Calculations on In4SnO8 [C2/m] (-0.8% uniaxial strain along [001]) with DFT (r2SCAN) yield a lattice constant b of 3.341 Å, a lattice constant c of 10.27 Å, a density of 6.251 g/cm³, a mean distance to the nearest neighbour of 2.051 Å, a shortest distance from Sn to its first shell of neighbours of 2.009 Å and a longest distance from Sn to its first shell of neighbours of 2.130 Å.